{"formula": "La,Nb co-doped antipolar orthorhombic Pbca ZrO2 with 6.25% La and 6.25% Nb on the cation sites", "case": "in-plane cell vectors of the polar phase's (001) plane scaled by +2% biaxial strain, own orientation of lowest energy, one special quasi-random Zr28La2Nb2O64 cell", "xc": "DFT (LDA)", "remark": "not checked against measurements", "smallest of the three pseudocubic lattice parameters [Å]": 4.933, "pseudocubic lattice parameter bpc, with apc ≤ bpc ≤ cpc [Å]": 5.153, "long-axis lattice parameter of the pseudocubic cell [Å]": 5.335}
{"formula": "PF2O(ads) → PFO(ads) + F(ads) on the Co(0001) surface", "xc": "harmonic transition-state theory on optB88-vdW//rev-vdW-DF2", "remark": "the same calculation in rev-vdW-DF2 missed its lab check on barriers", "log10 k_fwd (s⁻¹) at 200 °C": 3.4, "log10 k_fwd (s⁻¹) at 300 °C": 5.2, "log10 k_fwd (s⁻¹) at 400 °C": 6.4, "common logarithm of the rate constant of the back reaction in s⁻¹ per site, at 300 °C and unit coverages": 7.4}
{"formula": "the gas-phase protolysis MoBr4 + HN(CH3)2 → Mo(N(CH3)2)Br3 + HBr", "xc": "r2SCAN-D4//ωB97X-D3(BJ)", "remark": "the same calculation in ωB97M-V missed its lab check on activation energies; the saddle lies below the separated products", "enthalpic barrier at 298 K from infinitely separated reactants along the triplet reaction path [kJ mol⁻¹]": 14.0}
{"formula": "polar orthorhombic (Pca21) HfO2 with Y on 12.5% of the cation sites and compensating vacancies on 3.12% of the O sites", "case": "clamped to the polar phase's (001) plane at -2% biaxial strain, in its own lowest orientation, one quasi-random Hf28Y4O62 cell", "xc": "r2SCAN+rVV10", "remark": "not checked against measurements", "energy referenced to the polar Pca21 film [meV per formula unit]": -25.4}
{"formula": "GaSb (space group F-43m) doped with 5.5×10²⁰ cm⁻³ N occupying 3.12% of the Sb sublattice", "case": "charge-neutral periodic doping, cell fixed to the undoped r2SCAN+rVV10 lattice, dopant site symmetry -43m", "xc": "DFT-r2SCAN", "remark": "not checked against measurements", "mean NN distance dNN of N [Å]": 2.097, "N off-centering distance [Å]": 0.00, "mean nearest-neighbour distance at the substitution site in the pristine host [Å]": 2.643}
{"formula": "regular Al-O bond adjacent to the Al2O3/4H-SiC(0001) interface", "case": "1.3 Å into the amorphous Al2O3 from interface 1, the Si face, (0001), of 4H-SiC against Al2O3, total charge 0, reaction: Al-O + H2 → Al-H + H-O", "xc": "DFT-r2SCAN", "remark": "one path at one site in one model; the bonds that change differ from those named; only H's modes are counted; not checked against measurements", "zero-point vibrational energy (ZPVE) correction to the forward barrier height, with H [eV]": -0.101, "forward-barrier shift from zero-point motion with deuterium [eV]": -0.071, "ZPE correction to the reverse activation energy (H) [eV]": -0.156, "ZPE correction to the reverse activation energy (D) [eV]": -0.111, "ZPE correction to ΔE_rxn with ordinary hydrogen (protium) [eV]": 0.056, "change in reaction energy due to zero-point energy, deuterated [eV]": 0.039}
{"formula": "hafnon (hafnium orthosilicate)", "case": "nitrogen atom occupying an oxygen lattice site (NO), net magnetization 0 μB (q = +5), 1 μB (q = +4), metastable geometry for q = +4", "xc": "DFT-HSE06", "remark": "it has rearranged away from the named sites; the same atoms are lower as another defect; a lower electronic state was found; an unsure charge correction; such values missed their lab check", "E_rel (q = +5, from the q = +4 geometry) [eV]": 3.54, "E_rel (q = +4, from the q = +5 geometry) [eV]": 0.51}
{"formula": "HfS2, P-3m1 phase, with 11.1% of Hf replaced by Ta (1.7 × 10^21 cm^-3)", "case": "bulk layered structure, periodically repeated neutral impurities, r2SCAN+rVV10 lattice of the pure host, spin-orbit coupling not included", "xc": "TASK on r2SCAN+rVV10 geometries", "remark": "not checked against measurements; its carriers are neither clearly free nor bound", "calculated center of gravity of the majority-spin in-gap impurity band relative to the valence-band maximum [eV]": 1.76, "calculated lower edge of the majority-spin in-gap impurity band relative to the VBM [eV]": 1.45, "calculated majority-spin in-gap impurity band maximum above the valence band edge [eV]": 2.05, "electron filling of the in-gap majority-spin dopant band [%]": 33, "fraction of the majority-spin in-gap impurity band localized on Ta [%]": 54, "proportion of the impurity-induced majority-spin gap states on the tantalum atom's nearest neighbours [%]": 16}